α-cristobalite SiO2(101) with single silanols (one OH per surface Si) at 4.9 per nm², reaction O-SiH3* + H2O2 → O-SiH2(OH)* + H2O (oxidant's insertion; following O-H* + SiH3(NiPr2) → O-SiH3* + HNiPr2; the grafted Si is bonded to one O of the surface), 1.63 nm² simulation cell / rev-vdW-DF2//r²SCAN+rVV10 (remark: not checked against measurements) / E_ads before reaction (negative = bound) -0.65 eV / reaction energy after desorption of the gaseous product, relative to the separated reactants -4.78 eV / E_rxn with the gaseous product still adsorbed, relative to the separated reactants -5.24 eV / energy of desorption of the gaseous product 0.46 eV